Computed values

Within HSE06 with spin–orbit coupling, the Ga0.5Al0.5P/In0.125Al0.875P0.9375Sb0.0625 heterojunction on AlAs0.125P0.875(110) is found to have a conduction band offset ΔE_c (positive if lower in Ga0.5Al0.5P) of -0.283 eV, a valence band offset ΔE_v (positive if lower in In0.125Al0.875P0.9375Sb0.0625) of -0.161 eV, a calculated bandgap of Ga0.5Al0.5P of 2.207 eV and a calculated bandgap of In0.125Al0.875P0.9375Sb0.0625 of 1.763 eV.

Within a dielectric-dependent hybrid with spin–orbit coupling, the PbTi0.5Zr0.5O3/Ba0.5Sr0.5Zr0.75Sn0.25O3 heterojunction on Ba0.5Sr0.5Zr0.75Sn0.25O3(001) (remark: this method failed a lab check: barrier for electrons) is found to have a conduction band offset ΔE_c (positive if lower in PbTi0.5Zr0.5O3) of 1.491 eV.

the PbTiO3/PbHfO3 heterojunction on PrScO3(001) was studied in a dielectric-dependent hybrid with spin–orbit coupling (remark: this method failed a lab check: barrier for electrons), where its conduction band offset ΔE_c (positive if lower in PbTiO3) equals 0.861 eV.

Within a dielectric-dependent hybrid with spin–orbit coupling, YInO3/CaSnO3 on YInO3(001) (remark: this method failed a lab check: barrier for electrons) is found to have a conduction band offset ΔE_c (positive if lower in YInO3) of -1.168 eV.